Computed values

AgTe5 (space group Cmcm) by r2SCAN+rVV10 -> modulus of rigidity (G) 13 GPa, modulus of elasticity in tension 36 GPa
Ba2As (space group R-3m) by r2SCAN+rVV10 -> modulus of rigidity (G) 7 GPa, modulus of elasticity in tension 17 GPa
CaO3 (space group Aea2) by r2SCAN+U+rVV10 -> modulus of rigidity (G) 30 GPa, modulus of elasticity in tension 80 GPa
Ta4Fe4Si7 (space group I4/mmm) by r2SCAN -> modulus of rigidity (G) 132 GPa, modulus of elasticity in tension 326 GPa